compound & symmetry & method & computed minimum direct band gap [eV] & computed fundamental gap including spin–orbit effects [eV] & computed minimum direct band gap with spin-orbit coupling [eV] \\
\hline
BaNpO4(OH)·H2O & P-1 & HSE06 & 3.58 & 3.17 & 3.17 \\